Task: estimate the PBEsol ΔSCF on HSE06 geometries result for an O atom (bonded to 2 Si at 1.61 to 1.62 Å with an angle of 124°; 5.2 Å from the defect's centre; 2.7 Å into the amorphous SiO2 from the interface) at an O vacancy (charge 0; 0.5 Å into the amorphous Al2O3 from the interface) in a stack of a-Al<sub>2</sub>O<sub>3</sub> on a-SiO<sub>2</sub> (remark: atoms' shifts narrowly missed their lab check; one small model of the interface).
Answer: ΔBE (O 1s, same atom, with defect minus without) -0.04 eV, initial-state O 1s binding energy shift relative to the same atom in the defect-free structure -0.02 eV and final-state component of the O 1s CLS vs. the same atom in the defect-free cell -0.02 eV

Q: What does PBEsol ΔSCF on HSE06 geometries give for an O atom (bonded to 3 Hf at 2.05 to 2.28 Å; 4.0 Å from the defect's centre; 2.8 Å into the amorphous HfO2 from the interface) at an O vacancy with added 2 H (charge 0; at the interface) in a stack of HfO2 on Si(001) (remark: atoms' shifts narrowly missed their lab check; one small model of the interface)?
A: The O 1s core-electron binding energy shift (ΔCEBE), zeroed at the interior average of the amorphous HfO<sub>2</sub> film without the defect is -0.60 eV, the initial-state term of the O 1s XPS chemical shift, measured from the mean peak position within the amorphous HfO<sub>2</sub> layer of the model without the defect is -0.40 eV and the O 1s CLS, screening part (ref. mean line inside defect-free a-HfO<sub>2</sub>) is -0.20 eV.

Q: What does r²SCAN ΔSCF on r²SCAN+rVV10 geometries give for an O atom (bonded to S, and to Ti of the surface) of intact adsorbed SOCl2 on bare TiN (100) substrate (coverage 0.86 per nm²) (remark: not checked against measurements; partly dissociated, with a bond stretched by over 18%; at best metastable, as a reacted form is lower)?
A: The ΔBE(O 1s) vs. O bonded to S in SOCl<sub>2</sub>(g) (adsorbate-free surface work function Φ added) is -5.21 eV, the O 1s BE shift, initial-state part (adsorbate-free surface WF added, reference: O bonded to S in gas-phase SOCl<sub>2</sub>) is -2.29 eV and the electronic relaxation part of the work-function-corrected oxygen 1s XPS shift vs. O attached to S in SOCl<sub>2</sub> vapour (Φ of the adsorbate-free surface added) is -2.92 eV.

Task: estimate the PBEsol ΔSCF on HSE06 geometries result for an O atom (bonded to 1 S at 1.64 Å and 2 Hf at 2.10 to 2.29 Å; bonded to the added S; 1.7 Å into the amorphous HfO2 from the interface) at an O vacancy with added S (charge +2; 2.6 Å into the amorphous HfO2 from the interface) in a stack of a-HfO<sub>2</sub> on a-In<sub>2</sub>O<sub>3</sub> (remark: atoms' shifts narrowly missed their lab check; one small model of the interface; includes a wider rearrangement of the stack).
Answer: ΔBE (O 1s, same atom, with defect minus without) 2.27 eV, initial-state O 1s binding energy shift relative to the same atom in the defect-free structure 2.10 eV and final-state component of the O 1s CLS vs. the same atom in the defect-free cell 0.17 eV

Task: estimate the r²SCAN ΔSCF on HSE06 geometries result for an O atom (bonded to 2 Si at 1.61 to 1.64 Å with an angle of 158°; 2.2 Å from the defect's centre; at the Si0.75Ge0.25/SiO2 interface at the channel's lower face) at a Si dangling bond (backed by two Ge and one O) with added S (charge -1; 0.9 Å into the amorphous SiO2 from the Si0.75Ge0.25/SiO2 interface at the channel's lower face) in a stack of HfO<sub>2</sub>/SiO<sub>2</sub> on Si<sub>0.75</sub>Ge<sub>0.25</sub>(001) pseudomorphically strained to Si (remark: atoms' shifts narrowly missed their lab check; one small model of the interface; the alloy is an ordered stand-in).
Answer: ΔBE (O 1s, same atom, with defect minus without) -0.56 eV

Task: estimate the LAK ΔSCF on r²SCAN geometries result for an O atom (neighbours Ga at 1.84 Å (which has 4 O), Zn at 1.98 Å (4 O), Zn at 2.09 Å (4 O), Zn at 2.16 Å (4 O)) in amorphous oxide with a metal composition of In:Ga:Zn = 1:4:1 (defect-free, quenched sample 8) (remark: not checked against measurements; a learned potential made the glass).
Answer: O 1s chemical shift in binding energy, referenced to the average of all O sites in the defect-free film 0.02 eV

Q: What does RPBE ΔSCF on r²SCAN+rVV10 geometries give for an O atom (in Cl2OW; bonded to W, and to Si and Co of the surface) of reacted WOCl4 (split into Cl2OW (on Co and Si), Cl (on Si) and Cl (on Co and Si)) on adsorbate-free (111) surface of CoSi<sub>2</sub> with Si/Co/Si as its top three atomic layers (coverage 0.91 per nm²) (remark: not checked against measurements; other products may be lower)?
A: The ΔBE(O 1s) vs. O bonded to W in WOCl<sub>4</sub>(g) (adsorbate-free surface work function Φ added) is -2.81 eV.

Task: estimate the r²SCAN ΔSCF on r²SCAN+rVV10 geometries result for an O atom (bonded to H and C, and to Al of the surface; donating an H bond to O) of intact adsorbed MeOH on hydroxylated α-Al2O3(0001), with 5.1 terminal OH and 5.1 bridging OH per nm² (coverage 0.73 per nm²) (remark: not checked against measurements; a bond of the surface opens).
Answer: O 1s XPS chemical shift referenced to gaseous methanol (O bonded to H and C) 1.04 eV, initial-state part of the O 1s shift (relative to O bonded to H and C in gaseous MeOH) 2.73 eV and final-state (screening) part of the O 1s shift (relative to O bonded to H and C in gaseous MeOH) -1.69 eV

Task: estimate the HSE06 ΔSCF result for an O atom (bonded to 4 Zr at 2.18 to 2.44 Å; 4.6 Å from the defect's centre; 5.4 Å into the amorphous ZrO2 from the other interface) at an O vacancy (charge +1; spin moment 1 μB; 5.6 Å into the amorphous ZrO2 from the interface) in a stack of a-ZrO<sub>2</sub> on a-Al<sub>2</sub>O<sub>3</sub> (remark: atoms' shifts narrowly missed their lab check; one small model of the interface; the mean of any spin-split line; includes a wider rearrangement of the stack).
Answer: O 1s core-electron binding energy shift (ΔCEBE), zeroed at the interior average of the amorphous ZrO<sub>2</sub> film without the defect 0.05 eV

Q: What does r²SCAN ΔSCF on HSE06 geometries give for an O atom (bonded to 3 Al at 1.77 to 1.85 Å; 3.2 Å from the defect's centre; 3.5 Å into the amorphous Al2O3 from the interface) at an O vacancy (charge +2; 1.2 Å into the amorphous Al2O3 from the interface) in a stack of amorphous Al2O3 on amorphous InGa3Zn2O8 (remark: atoms' shifts narrowly missed their lab check; one small model of the interface; includes a wider rearrangement of the stack; atoms move off their sites)?
A: The ΔBE (O 1s, same atom, with defect minus without) is 1.11 eV.

Q: What does r²SCAN ΔSCF give for the vacancy–zirconium complex (Vac<sub>O</sub>–Zr<sub>La</sub>) in A-La<sub>2</sub>O<sub>3</sub> (charge +3, on the O site with 4 La at 2.37 to 2.45 Å, atom: O with 1 Zr at 2.17 Å and 4 La at 2.65 to 2.83 Å, 2.2 Å from the defect) (remark: such values missed their lab check)?
A: The O 1s BE shift referenced to the same crystallographic site in the pristine host is 0.67 eV, the O 1s BE shift referenced to the mean over O sites in the pristine host is 0.41 eV, the initial-state O 1s binding-energy shift with respect to the corresponding site in the pristine crystal is 0.58 eV and the final-state term of the O 1s CLS (referenced to the equivalent site in the defect-free bulk) is 0.09 eV.

Q: What does HSE06 ΔSCF on r²SCAN geometries give for the vacancy–calcium complex (Vac<sub>O</sub>–Ca<sub>Hf</sub>) in m-HfO<sub>2</sub> (charge 0, on the O site with 3 Hf at 2.04 to 2.14 Å, atom: O with 2 Hf at 1.97 to 2.06 Å and 1 Ca at 2.19 Å, 2.2 Å from the defect) (remark: such values missed their lab check)?
A: The O 1s BE shift referenced to the same crystallographic site in the pristine host is -0.68 eV and the O 1s BE shift referenced to the mean over O sites in the pristine host is -0.94 eV.

Q: What does r²SCAN ΔSCF give for an O atom (neighbours Ga at 1.88 Å (which has 4 O), Zn at 1.97 Å (4 O), Zn at 2.02 Å (4 O), Zn at 2.42 Å (5 O)) in amorphous Ga-Zn-O with Ga:Zn = 1:2 (defect-free, quenched sample 7) (remark: not checked against measurements; a learned potential made the glass)?
A: The O 1s chemical shift in binding energy, referenced to the average of all O sites in the defect-free film is -0.27 eV.

Q: What does HSE06 ΔSCF on r²SCAN+rVV10 geometries give for an O atom (in C5H8InO3; bonded to C and In; one of 2 alike) of the adsorbed product of the step O-In(acac)2* + H2O → O-In(OH)(acac)* + Hacac (earlier: In(acac)3 binds at O-H and loses acac as Hacac) on amorphous InGaZnO4 with 6.9 OH per nm² (coverage 0.86 per nm²) (remark: not checked against measurements; one small patch, and a learned potential made the glass; the surface is metastable, as it has a lower form; the product may have lower forms)?
A: The core-level O 1s binding-energy shift (relative to O bonded to C and In in gaseous In(acac)3) is -0.51 eV.

Task: estimate the LAK ΔSCF on r²SCAN geometries result for an O atom (neighbours Ga at 1.93 Å (which has 4 O), Ga at 1.99 Å (5 O), Zn at 2.06 Å (4 O), In at 2.29 Å (6 O); 2.32 Å from the defect) at an O vacancy with one H 6.8 Å away (charge +1; as H on metal; the missing O was bonded to 2 In, 1 Ga and 1 Zn; the metals nearest to the vacant site are Zn at 1.9 Å, In at 1.9 Å, Ga at 2.3 Å, In at 2.5 Å and In at 3.4 Å) in amorphous In-Ga-Zn oxide (In:Ga:Zn = 3:2:1) (remark: not checked against measurements; a learned potential made the glass; includes a lasting rearrangement of the glass; without the cell's charged background, about 0.2 eV higher per unit of positive charge).
Answer: O 1s chemical shift in binding energy, referenced to the average of all O sites in the defect-free film 0.83 eV

Task: estimate the PBEsol ΔSCF on r²SCAN geometries result for the sulfur–beryllium complex (S<sub>O</sub>–Be<sub>Ga</sub>) in beta-Ga<sub>2</sub>O<sub>3</sub> [C2/m] (charge +3, on the O site with 4 Ga at 1.87 to 2.07 Å and the Ga site with 6 O at 1.94 to 2.07 Å, atom: O with 1 S at 1.59 Å and 1 Ga at 1.92 Å, 1.6 Å from the defect) (remark: such values missed their lab check).
Answer: O 1s BE shift referenced to the same crystallographic site in the pristine host 2.76 eV and O 1s BE shift referenced to the mean over O sites in the pristine host 2.54 eV

Q: What does LAK ΔSCF on r²SCAN geometries give for an O atom (neighbours In at 2.01 Å (which has 4 O), In at 2.14 Å (5 O), In at 2.24 Å (6 O); 2.52 Å from the defect) at an O vacancy (charge 0; the missing O was bonded to 2 In and 1 Ga; nearest metals In at 1.6 Å, Ga at 1.7 Å, In at 2.2 Å, In at 3.1 Å and Zn at 3.5 Å) in amorphous oxide with a metal composition of In:Ga:Zn = 3:1:1 (remark: not checked against measurements; a learned potential made the glass)?
A: The O 1s chemical shift in binding energy, referenced to the average of all O sites in the defect-free film is 0.03 eV.

Q: What does PBEsol ΔSCF on r²SCAN+rVV10 geometries give for an O atom (bonded to H and C, and to Al of the surface) of intact adsorbed phenol on bare NiAl (110) substrate (coverage 1.08 per nm²) (remark: not checked against measurements)?
A: The core-level O 1s binding-energy shift (relative to O bonded to H and C in gaseous phenol, after adding the adsorbate-free surface's work function) is -0.75 eV.

Q: What does PBEsol ΔSCF on HSE06 geometries give for an O atom (bonded to 2 Si at 1.61 to 1.67 Å with an angle of 126°; 2.4 Å from the defect's centre; 0.8 Å into the amorphous Si3N4 from the interface) at a Si dangling bond (backed by two N and one O) with added Br (charge 0; 0.2 Å into the amorphous SiO2 from the interface) in a stack of SiO<sub>2</sub> film on Si<sub>3</sub>N<sub>4</sub> (remark: atoms' shifts narrowly missed their lab check; one small model of the interface; includes this model's interface dipole)?
A: The O 1s core-electron binding energy shift (ΔCEBE), zeroed at the interior average of the amorphous SiO<sub>2</sub> film without the defect is -0.34 eV, the initial-state term of the O 1s XPS chemical shift, measured from the mean peak position within the amorphous SiO<sub>2</sub> layer of the model without the defect is 0.38 eV and the O 1s CLS, screening part (ref. mean line inside defect-free a-SiO<sub>2</sub>) is -0.72 eV.

Q: What does r²SCAN ΔSCF on r²SCAN+rVV10 geometries give for an O atom (in HO2; bonded to O, and to Ga of the surface) of reacted H2O2 (split into HO2 (on Ga) and H (on N)) on bare GaN(10-10) (coverage 1.01 per nm²) (remark: not checked against measurements; other products may be lower; less sure, as electrons probably drifted into a level that the hole pulls down)?
A: The O 1s XPS chemical shift vs. O bonded to both H and O in the free H<sub>2</sub>O<sub>2</sub> molecule is -4.21 eV and the ΔE<sub>FS</sub>(O 1s) relative to O bonded to H and O in gas-phase H<sub>2</sub>O<sub>2</sub> is -3.61 eV.

Task: estimate the HSE06 ΔSCF on r²SCAN geometries result for an O atom (neighbours Zn at 1.99 Å (which has 4 O), Zn at 2.04 Å (4 O), In at 2.11 Å (4 O), In at 2.23 Å (6 O)) in amorphous oxide with a metal composition of In:Ga:Zn = 2:1:1 (defect-free, quenched sample 8) (remark: not checked against measurements; a learned potential made the glass).
Answer: O 1s chemical shift in binding energy, referenced to the average of all O sites in the defect-free film 0.62 eV

Task: estimate the HSE06 ΔSCF on r²SCAN geometries result for an O atom (neighbours In at 2.12 Å (which has 5 O), In at 2.12 Å (6 O), In at 2.18 Å (6 O), Zn at 2.32 Å (5 O)) in amorphous In-Zn-O with In:Zn = 5:1 (defect-free, quenched sample 7) (remark: not checked against measurements; a learned potential made the glass).
Answer: O 1s chemical shift in binding energy, referenced to the average of all O sites in the defect-free film -0.28 eV

Q: What does HSE06 ΔSCF on r²SCAN geometries give for an O atom (neighbours Ga at 1.83 Å (which has 4 O), Zn at 2.06 Å (4 O), In at 2.07 Å (5 O); 3.84 Å from the defect) at an O vacancy holding one H (charge -1; as H on metal; the missing O was bonded to 3 In; nearest metals In at 1.9 Å, In at 2.2 Å, In at 2.2 Å, Zn at 3.5 Å and Zn at 3.5 Å) in amorphous In-Ga-Zn oxide (In:Ga:Zn = 3:1:2) (remark: not checked against measurements; a learned potential made the glass; it may ionize in a larger cell; metals trap two of the electrons, and in HSE06 such forms are almost never as stable as charge +1; includes a lasting rearrangement of the glass; without the cell's charged background, about 0.2 eV higher per unit of positive charge)?
A: The O 1s chemical shift in binding energy, referenced to the average of all O sites in the defect-free film is 0.00 eV.

Q: What does r²SCAN ΔSCF give for an O atom (bonded to 3 Hf at 2.04 to 2.13 Å; 2.0 Å from the defect's centre; 3.5 Å into the amorphous HfO2 from the electrode's outer plane) at interstitial H (1.6 Å into the amorphous HfO2 from the electrode's outer plane) in a stack of a-HfO<sub>2</sub> between two TiN(001) contacts (remark: atoms' shifts narrowly missed their lab check; one small model of the interface; the stack has a lower, rebuilt form; includes a wider rearrangement of the stack; atoms move off their sites)?
A: The ΔBE (O 1s, same atom, with defect minus without) is -0.08 eV.